With LAK on r²SCAN geometries, we obtain for an In atom (bonded to 6 O at 2.04 to 2.53 Å) in amorphous In-Ga oxide (In:Ga = 2:1) (defect-free, quenched sample 6) (remark: such values missed their lab check, which had only other elements; a learned potential made the glass) a quadrupole coupling C_Q of ¹¹⁵In of 432 MHz.
With harmonic transition-state theory on optB88-vdW//rev-vdW-DF2, we obtain for the reaction Ir(MeCp)(cod)* → Ir(cyclo[CCH2CH2CHCHCH2CH2CH])(MeCp)* + H* on Ir(211) precovered with 7.7 CO per nm² (1.82 nm² cell, cod: 1,5-cyclooctadiene) (remark: the same calculation in rev-vdW-DF2 missed its lab check on clean surfaces' barriers; may be too fast, as any rise to the separated fragments isn't counted) a log10 of the forward rate constant in s⁻¹ (200 °C) of -2.4, a log10 of the forward rate constant in s⁻¹ (300 °C) of -0.1, a log10 of the forward rate constant in s⁻¹ (400 °C) of 1.5 and a log10 of the reaction probability per collision from the gas (300 °C, if the layer doesn't block it) of -6.9.
With r²SCAN ΔSCF on r²SCAN+rVV10 geometries, we obtain for a surface Si atom (bonded to F and 3 Si, and to O of the adsorbate; 1.4 Å below the adsorbate-free surface's top heavy atom) beside reacted RuO4 (split into O2Ru (on Si) and 2 × O (on Si)) on silicon (100) surface in the 2×1 reconstruction with one fluorine atom bonded to each dimer atom (coverage 0.85 per nm²) (remark: its lab check passed, but had no case like this; other products may be lower) a core-level Si 2p3/2 binding energy (from the vacuum level of the adsorbate-free surface, calibrated to one measured line) of 106.92 eV, a core-level Si 2p3/2 binding-energy shift (relative to the substrate's own line) of 1.38 eV, an initial-state part of the Si 2p3/2 shift (relative to the substrate's own line) of 0.94 eV and a final-state (screening) part of the Si 2p3/2 shift (relative to the substrate's own line) of 0.44 eV.
With r2SCAN, we obtain for an O atom (bonded to 1 Ga and 2 Zn; 2.80 Å from the defect) at an O vacancy with one H 2.2 Å away (charge -1; as H on metal; the missing O was bonded to 2 Ga and 1 Zn; the metals nearest to the vacant site are Ga at 1.6 Å, Zn at 1.7 Å, Ga at 2.7 Å, Zn at 3.1 Å and Zn at 3.2 Å) in amorphous In-Ga-Zn oxide (In:Ga:Zn = 1:1:2) (remark: such values missed their lab check; a learned potential made the glass; metals trap two of the electrons, and in HSE06 such forms are almost never as stable as charge +1; includes a lasting rearrangement of the glass) a quadrupole coupling C_Q of ¹⁷O of 5.09 MHz and a field-gradient asymmetry η of 0.82.
With harmonic transition-state theory on r²SCAN+rVV10//rev-vdW-DF2, we obtain for H₂O* → OH* + H* on Rh(211) at a MeCp precoverage of 1.7 nm⁻² (1.78 nm² cell) (remark: the same calculation in rev-vdW-DF2 missed its lab check on clean surfaces' barriers; the layer rearranges into a lower form than its reference; the layer has a lower arrangement that the search missed; counts from the reactant's rearranged layer; the slab's lower magnetic state isn't used) a log10 of the forward rate constant in s⁻¹ (200 °C) of 7.3, a log10 of the forward rate constant in s⁻¹ (300 °C) of 8.2 and a log10 of the forward rate constant in s⁻¹ (400 °C) of 8.9.
With HISS, we obtain for tungsten replacing hafnium next to silicon replacing hafnium in baddeleyite-type HfO₂ (net spin 1 μB at charge +1 and 2 μB at charge 0, in a metastable form at charge 0) (remark: such values missed their lab check) a vertical emission energy if radiative (electron capture at charge +1) of 1.05 eV and a vertical photoionization energy (electron release from charge 0) of 3.18 eV.
Calculations on the removal of one surface atom as PdCl2(g) on initially bare Pd(100), after adsorbing 6.6 Cl per nm² (1.21 nm² cell) with rev-vdW-DF2//r²SCAN+rVV10 (remark: not checked against measurements; an upper bound; its electronic state is in doubt; r2SCAN+rVV10's magnetism here may be an artefact) yield a removal energy (at the easiest site found, with any ligands taken from the surface) of 3.94 eV.
Calculations on Er-doped polar orthorhombic Hf₀.₅Zr₀.₅O₂ (Pca2₁) with Er on 6.25% of cation sites and charge-compensating vacancies on 1.56% of O sites ((001) film at -2% biaxial strain, one quasi-random Hf15Zr15Er2O63 cell, uniform polarization reversal through the tetragonal structure) with PBEsol (remark: not checked against measurements) yield a switching barrier of 41.2 meV per formula unit, an energy of the reversed state relative to the start, with the dopants left in place of 15.1 meV per formula unit and a spontaneous polarization (half the charge switched along c) of 54.8 μC/cm².
With HSE06, we obtain for zinc replacing indium next to nitrogen replacing oxygen in bixbyite In₂O₃ (in its lowest form at each charge) (remark: an unsure charge correction; not checked against measurements) a relaxation volume (charge +4, Fermi level at the valence band top) of 17.0 Å³ and a relaxation volume (charge +4, Fermi level at the conduction band bottom) of 40.8 Å³.
Calculations on the dissociation of adsorbed CH₂CCHC(CH₂)O into adsorbed CH₂C(O)CHCCH and H on the Al/Ru-terminated RuAl(110) surface with rev-vdW-DF2 yield a C-H distance in the transition state (breaking bond) of 1.52 Å, a magnitude of the transition state's imaginary frequency (rigid slab) of 790 cm-1, a net Bader charge on the adsorbate in the transition state of -1.69 e and a zero-point correction to the forward barrier of -0.14 eV.
Calculations on CdTe (F-43m) with Sb on 6.25% of the Te sites (9.0×10²⁰ cm⁻³) (periodic array of neutral dopants, at the undoped r2SCAN+rVV10 lattice, no spin-orbit coupling) with LAK on r²SCAN geometries (remark: the same calculation in HSE06 missed its lab check) yield a computed change in the band gap on doping (between the host-like band edges) of -0.130 eV.
With rev-vdW-DF2, we obtain for the band of the antisymmetric Si-O stretch of O bonded to two Si (one mode per cell) at the reacting site before the step O-SiMe3* + Sn(NMe2)4 → O-Sn(NMe2)3* + SiMe3(NMe2) (earlier: SiMe3(NMe2) binds at O-H and loses NMe2 as HNMe2) on low-cristobalite SiO₂(101) (single-silanol coverage: 4.9 nm⁻²) (1.6 nm² cell) (remark: such values missed their lab check in r2SCAN+rVV10) a harmonic wavenumber of 1042 cm-1.
Calculations on the reaction SiH4 → SiH3* + H* (dissociative adsorption) on bare α-Al2O3(0001) (1.37 nm² cell) with HSE06-D3(BJ)//r²SCAN+rVV10 yield a computed gap of the thin slab with its surface states (before the step) of 6.16 eV, a highest occupied level of the slab (before the step, relative to vacuum) of -7.44 eV and a lowest unoccupied level of the slab (before the step, relative to vacuum) of -1.28 eV.
Calculations on fluorine replacing carbon next to beryllium replacing silicon in 4H-SiC (4H polytype, charge 0, spin 1/2, on the hexagonal site of Si and the quasi-cubic site of C, about C1 symmetry, nucleus: Si with 4 C at 1.87 to 1.89 Å, 2.92 Å from the atom with the most spin) with HSE06 (remark: this charge is never the stable one; the isotropic part lacks core polarization) yield a principal ²⁹Si hyperfine value (smallest in size) of -39.9 MHz, a principal ²⁹Si hyperfine value (middle in size) of -41.3 MHz and a principal ²⁹Si hyperfine value (largest in size) of -46.9 MHz.
With r²SCAN on HSE06 geometries, we obtain for P on Si's site next to Ti on Hf's site in HfSiO4 (I41/amd) (charge -1, spin 1, about Cs symmetry, nucleus: Si with 4 O at 1.60 to 1.63 Å, 3.51 Å from the atom with the most spin) (remark: the isotropic part lacks core polarization) an isotropic ²⁹Si hyperfine coupling a of -5.33 MHz and an axial ²⁹Si hyperfine coupling b (A∥ = a + 2b) of -0.33 MHz.
Calculations on an Al atom (in CH3Al; bonded to C, and to 3 Ge of the surface) of the adsorbed product of the step AlMe2* → AlMe* + Me* (earlier: AlMe3 monomer dissociates at its bond to Me) on adsorbate-free Ge(100) with buckled Ge-Ge dimers in a p(2×2) arrangement (coverage 0.78 per nm²) with HSE06 ΔSCF on r²SCAN+rVV10 geometries (remark: its lab check passed, but had no case like this; its calibration, in a metal, may not carry over; the product may have lower forms) yield a core-level Al 2p3/2 binding energy (from the vacuum level of the adsorbate-free surface, calibrated to one measured line) of 77.83 eV.